At the DFT (r2SCAN) level, cubic AgNb (Pm-3m, no. 221) shows a density of 9.350 g/cc, an average distance from each atom to its closest neighbor of 2.850 Å, a lattice parameter along the a axis of 3.291 Å and a shortest Ag nearest-neighbor distance of 2.850 Å.